Calculated properties

HSE06 hybrid DFT gives Y$_2$HfO$_5$ (Cmcm, #63) a lattice thermal conductivity along a at 300 K by the Boltzmann equation in HSE06 of 11.99 W/(m K), a lattice thermal conductivity along b at 300 K by the Boltzmann equation in HSE06 of 8.10 W/(m K), a lattice thermal conductivity along c at 300 K by the Boltzmann equation in HSE06 of 12.78 W/(m K), a free path beyond which half of the heat is carried at 300 K by the Boltzmann equation in HSE06 of 61.3 nm, a mean lattice thermal conductivity with one isotope of each element at 300 K by the Boltzmann equation in HSE06 of 10.98 W/(m K) and a share of the heat-carrying phonons' scattering that is by four-phonon collisions at 300 K by the Boltzmann equation in HSE06 of 4.7 %. HSE06 hybrid DFT predicts that chalcopyrite MgSiAs$_2$ has a lattice thermal conductivity along a at 300 K by the Boltzmann equation in HSE06 of 19.98 W/(m K), a lattice thermal conductivity along b at 300 K by the Boltzmann equation in HSE06 of 19.98 W/(m K), a lattice thermal conductivity along c at 300 K by the Boltzmann equation in HSE06 of 19.94 W/(m K), a free path beyond which half of the heat is carried at 300 K by the Boltzmann equation in HSE06 of 228.5 nm, a mean lattice thermal conductivity with one isotope of each element at 300 K by the Boltzmann equation in HSE06 of 20.20 W/(m K) and a share of the heat-carrying phonons' scattering that is by four-phonon collisions at 300 K by the Boltzmann equation in HSE06 of 10.8 %. HSE06 hybrid DFT gives Al$_2$(CN$_2$)$_3$ (R$\bar{3}$c, #167) a lattice thermal conductivity along a at 300 K by the Boltzmann equation in HSE06 of 11.45 W/(m K), a lattice thermal conductivity along b at 300 K by the Boltzmann equation in HSE06 of 11.45 W/(m K), a lattice thermal conductivity along c at 300 K by the Boltzmann equation in HSE06 of 17.27 W/(m K), a free path beyond which half of the heat is carried at 300 K by the Boltzmann equation in HSE06 of 28.2 nm, a mean lattice thermal conductivity with one isotope of each element at 300 K by the Boltzmann equation in HSE06 of 13.40 W/(m K) and a share of the heat-carrying phonons' scattering that is by four-phonon collisions at 300 K by the Boltzmann equation in HSE06 of 15.0 %. HSE06 hybrid DFT gives Y4Zr3O12 (P-1) a lattice thermal conductivity along a at 300 K by the Boltzmann equation in HSE06 of 6.14 W/(m K), a lattice thermal conductivity along b at 300 K by the Boltzmann equation in HSE06 of 7.02 W/(m K), a lattice thermal conductivity along c at 300 K by the Boltzmann equation in HSE06 of 5.35 W/(m K), a free path beyond which half of the heat is carried at 300 K by the Boltzmann equation in HSE06 of 53.7 nm, a mean lattice thermal conductivity with one isotope of each element at 300 K by the Boltzmann equation in HSE06 of 6.25 W/(m K) and a share of the heat-carrying phonons' scattering that is by four-phonon collisions at 300 K by the Boltzmann equation in HSE06 of 3.7 %. HSE06 hybrid DFT predicts that ordered GaSb$_{0.5}$P$_{0.5}$ (I$\bar{4}$2d, #122) has a lattice thermal conductivity along a at 300 K by the Boltzmann equation in HSE06 of 28.71 W/(m K), a lattice thermal conductivity along b at 300 K by the Boltzmann equation in HSE06 of 28.71 W/(m K), a lattice thermal conductivity along c at 300 K by the Boltzmann equation in HSE06 of 25.78 W/(m K), a free path beyond which half of the heat is carried at 300 K by the Boltzmann equation in HSE06 of 306.0 nm, a mean lattice thermal conductivity with one isotope of each element at 300 K by the Boltzmann equation in HSE06 of 28.84 W/(m K) and a share of the heat-carrying phonons' scattering that is by four-phonon collisions in HSE06 at 300 K of 12.9 %. HSE06 hybrid DFT predicts that La$_2$InTe (Cmcm, #63) (remark: without scattering by electrons; metallic, and in good metals electrons carry most of the heat; the lattice part leaves out scattering by electrons, so may be too high) has a lattice thermal conductivity along a at 300 K by the Boltzmann equation in HSE06 of 8.34 W/(m K), a lattice thermal conductivity along b at 300 K by the Boltzmann equation in HSE06 of 2.95 W/(m K), a lattice thermal conductivity along c at 300 K by the Boltzmann equation in HSE06 of 8.86 W/(m K), a mean lattice thermal conductivity with one isotope of each element at 300 K by the Boltzmann equation in HSE06 of 6.77 W/(m K) and a lattice thermal conductivity in its best direction at 300 K by the Boltzmann equation in HSE06 of 8.86 W/(m K). HSE06 hybrid DFT predicts that Ba6ZrO8 (Fm-3m) has a lattice thermal conductivity along a at 300 K by the Boltzmann equation in HSE06 of 1.67 W/(m K), a lattice thermal conductivity along b at 300 K by the Boltzmann equation in HSE06 of 1.67 W/(m K), a lattice thermal conductivity along c at 300 K by the Boltzmann equation in HSE06 of 1.67 W/(m K), a free path beyond which half of the heat is carried at 300 K by the Boltzmann equation in HSE06 of 5.0 nm, a mean lattice thermal conductivity with one isotope of each element at 300 K by the Boltzmann equation in HSE06 of 1.68 W/(m K) and a share of the heat-carrying phonons' scattering that is by four-phonon collisions at 300 K by the Boltzmann equation in HSE06 of 16.1 %. HSE06 hybrid DFT predicts that ordered Mg$_{0.5}$Zn$_{0.5}$Se$_{0.5}$S$_{0.5}$ (P3m1, #156) has a lattice thermal conductivity along a at 300 K by the Boltzmann equation in HSE06 of 18.30 W/(m K), a lattice thermal conductivity along b at 300 K by the Boltzmann equation in HSE06 of 18.30 W/(m K), a lattice thermal conductivity along c at 300 K by the Boltzmann equation in HSE06 of 13.20 W/(m K), a free path beyond which half of the heat is carried at 300 K by the Boltzmann equation in HSE06 of 104.2 nm, a mean lattice thermal conductivity with one isotope of each element at 300 K by the Boltzmann equation in HSE06 of 17.43 W/(m K) and a share of the heat-carrying phonons' scattering that is by four-phonon collisions at 300 K by the Boltzmann equation in HSE06 of 13.0 %.